DFT results

## Li2CrF6 (P42/mnm), Zn substituting for Li, 1 in 8
PBE0 results
computed energy gap between occupied and unoccupied states: 2.353 eV
total magnetization of the cell: 9 μB
maximum spin magnetic moment on a single atom: 2.574 μB

## Rh3Cu3S8 (R-3m), neutral V_S (next to 2 Cu and 2 Rh), cell size N_atoms = 28
r2SCAN meta-GGA results
average outward displacement of the defect's nearest neighbors: 0.198 Å
maximum atomic displacement in the host lattice: 0.549 Å

## Rh4GaAl3 (P4/mmm), Au_Rh, 1 of 16 replaced
HSE06 hybrid DFT results
density of states N(E) averaged over approximately EF ± 0.4 eV: 0.304 states/eV per atom

## FeNi4Pt4 (I4/mmm)
EAM (force field) results
volume per atom: 12.4 A^3/atom